First-principles data

According to transition-state theory on HSE06-D3(BJ)//r2SCAN+rVV10, the reaction MoCl5 → MoCl4* + Cl* at a full inhibitor layer of ethanethiol (bound by EtSH + OH* → C2H5S* + H2O; 4.5 per nm²) on amorphous Al2O3 surface with an OH density of 7.2 nm⁻² (in-plane cell area 1.11 nm², pressure of the gas 10 Pa) (remark: not checked against measurements; a surface atom is drawn up, over an unknown barrier; from a constrained structure, not a true saddle; one patch of a glass that a learned potential made; the product can fall back, so it assumes a further step that takes 1 s; the slab has a lower form; with estimated vibrations) has a log10 of the net rate per site in s⁻¹, ignoring competing reactions (250 °C) of -11.4, a log10 of the net rate per site in s⁻¹, ignoring competing reactions (400 °C) of -10.3 and a log10 of the net rate per site in s⁻¹, ignoring competing reactions (550 °C) of -10.9. According to transition-state theory on rev-vdW-DF2//r2SCAN+rVV10, the reaction O-[C4H12NSi]* + Hf(MeCp)2Me(OMe) → O-Hf(MeCp)2(OMe)* + [C4H12NSi]Me (Hf(MeCp)2Me(OMe) = methoxo(methyl)bis(methylcyclopentadienyl)hafnium) at a full inhibitor layer of bis(dimethylamino)dimethylsilane (bound by SiMe2(NMe2)2 + H* → SiC4H12N* + C2H7N; 2.1 per nm²), less one molecule per cell, on amorphous SiO2 surface with an OH density of 4.1 nm⁻² (in-plane cell area 1.45 nm², pressure of the gas 10 Pa) (remark: not checked against measurements; a higher saddle may lie on the way; from a constrained structure, not a true saddle; one patch of a glass that a learned potential made; the reference layer relaxed to a lower form; the slab has a lower form; with estimated vibrations) has a log10 of the net rate per site in s⁻¹, ignoring competing reactions (150 °C) of -30.3, a log10 of the net rate per site in s⁻¹, ignoring competing reactions (250 °C) of -25.2 and a log10 of the net rate per site in s⁻¹, ignoring competing reactions (350 °C) of -21.8. According to transition-state theory on rev-vdW-DF2//r2SCAN+rVV10, the reaction Hf(NMe2)4 → C8H23HfN4* + H* (by C-H scission; Hf(NMe2)4 = tetrakis(dimethylamido)hafnium) at a full inhibitor layer of butylamine (bound by BuNH2 → C4H10N* + ½ H2; 2.5 per nm²), less one molecule per cell, on bare Ru(0001) (1.57 nm² cell, gas at 10 Pa) (remark: not checked against measurements; assumes that the H is carried off; with estimated vibrations) has a log10 of the net rate per site in s⁻¹, ignoring competing reactions (150 °C) of 4.1, a log10 of the net rate per site in s⁻¹, ignoring competing reactions (250 °C) of 3.5 and a log10 of the net rate per site in s⁻¹, ignoring competing reactions (350 °C) of 2.0. At the transition-state theory on r2SCAN+rVV10 level, the reaction [C4H10O3P]H* + Hf(NMe2)4 → [C4H10O3P]Hf(NMe2)3* + HNMe2 (Hf(NMe2)4 = tetrakis(dimethylamido)hafnium) at a full inhibitor layer of butylphosphonic acid (bound by BuPO3H2 + OH* → PC4H10O3* + H2O; 4.5 per nm²), less one molecule per cell, on m-ZrO2(-111) hydroxylated with 4.5 bridging OH nm⁻² (in-plane cell area 1.33 nm², pressure of the gas 10 Pa) (remark: not checked against measurements; a chelated product may be lower; from a constrained structure, not a true saddle; the reference layer relaxed to a lower form; the top may be a constrained point on the way into the layer; with estimated vibrations) shows a log10 of the net rate per site in s⁻¹, ignoring competing reactions (150 °C) of 0.7, a log10 of the net rate per site in s⁻¹, ignoring competing reactions (250 °C) of -1.0 and a log10 of the net rate per site in s⁻¹, ignoring competing reactions (350 °C) of -2.1. At the transition-state theory on optB88-vdW//r2SCAN+rVV10 level, the reaction O-[C4H12NSi]* + MoO2Cl2 → O-MoOCl2(O[C4H12NSi])* at a full inhibitor layer of bis(dimethylamino)dimethylsilane (bound by SiMe2(NMe2)2 + H* → SiC4H12N* + C2H7N; 2.0 per nm²), less one molecule per cell, on β-Si3N4(0001) with mixed OH/NH termination (6.0 and 6.0 groups per nm², respectively) (in-plane cell area 1.50 nm², pressure of the gas 10 Pa) (remark: not checked against measurements; the product can fall back, so it assumes a further step that takes 1 s; the slab has a lower form; with estimated vibrations) shows a log10 of the net rate per site in s⁻¹, ignoring competing reactions (250 °C) of -13.2, a log10 of the net rate per site in s⁻¹, ignoring competing reactions (400 °C) of -10.3 and a log10 of the net rate per site in s⁻¹, ignoring competing reactions (550 °C) of -9.8. According to transition-state theory on optB88-vdW//r2SCAN+rVV10, the reaction [C4H7O]* + Hf(NEtMe)4 → NEtMe* + [C4H7O]Hf(NEtMe)3* (Hf(NEtMe)4 = tetrakis(ethylmethylamido)hafnium) at a full inhibitor layer of butanal (bound by butanal → C4H7O* + ½ H2; 4.0 per nm²), less one molecule per cell, on bare tungsten(110) (in-plane cell area 1.48 nm², pressure of the gas 10 Pa) (remark: not checked against measurements; from a constrained structure, not a true saddle; the product can fall back, so it assumes a further step that takes 1 s; with estimated vibrations) has a log10 of the net rate per site in s⁻¹, ignoring competing reactions (150 °C) of -20.9, a log10 of the net rate per site in s⁻¹, ignoring competing reactions (250 °C) of -18.3 and a log10 of the net rate per site in s⁻¹, ignoring competing reactions (350 °C) of -17.9. According to transition-state theory on optB88-vdW//r2SCAN+rVV10, the reaction [C6H6N]* + MoCl5 → Cl* + [C6H6N]MoCl4 at a full inhibitor layer of aniline (bound by aniline + OH* → C6H6N* + H2O; 2.7 per nm²) on amorphous TiO2 surface with an OH density of 4.1 nm⁻² (in-plane cell area 1.46 nm², pressure of the gas 10 Pa) (remark: not checked against measurements; from a constrained structure, not a true saddle; in the adsorbed product the ligand only bridges to the surface; its electronic state is in doubt; one patch of a glass that a learned potential made; the products lie above the transition state; with estimated vibrations) has a log10 of the net rate per site in s⁻¹, ignoring competing reactions (250 °C) of 4.1, a log10 of the net rate per site in s⁻¹, ignoring competing reactions (400 °C) of 4.1 and a log10 of the net rate per site in s⁻¹, ignoring competing reactions (550 °C) of 4.0. At the transition-state theory on optB88-vdW//r2SCAN+rVV10 level, the reaction MoCl5 → MoCl4* + Cl* at a full inhibitor layer of acetylacetone (enol) (bound by Hacac + OH* → C5H7O2* + H2O; 3.1 per nm²) on amorphous Ta2O5 surface with an OH density of 4.7 nm⁻² (in-plane cell area 1.27 nm², pressure of the gas 10 Pa) (remark: not checked against measurements; a product has no bond to the surface, and might desorb; a surface atom is drawn up, over an unknown barrier; from a constrained structure, not a true saddle; one patch of a glass that a learned potential made; other bonds change too; the product can fall back, so it assumes a further step that takes 1 s; the slab has a lower form; with estimated vibrations) shows a log10 of the net rate per site in s⁻¹, ignoring competing reactions (250 °C) of 3.9, a log10 of the net rate per site in s⁻¹, ignoring competing reactions (400 °C) of 3.2 and a log10 of the net rate per site in s⁻¹, ignoring competing reactions (550 °C) of 1.1.